Computed values

PET-OMat-S (machine-learned potential) predicts that trigonal Cd3ZnS3Te (space group P3m1) has a C44 of 14.35 GPa, a Poisson's ratio (Voigt–Reuss–Hill average) of 0.352, a v_L (polycrystal) of 3.783 km/s, a polycrystalline shear wave velocity of 1.809 km/s and a θ_D from elastic constants of 202.1 K.
MACE-MPA-0 (machine-learned potential) gives monoclinic Bi2Sn2O7 (bismuth tin oxide) (space group C2/m) (pressurized to 12 GPa) (remark: doubtful) an atomic volume of 12.6 Å³/atom.